Calculated properties

| formula | symmetry | system | method | energy of substitution [eV] |
|---|---|---|---|---|
| InGaScSb3 | I4mm | Cd_In center, substituted fraction x = 1/5 | DFT-PBE | 0.1 |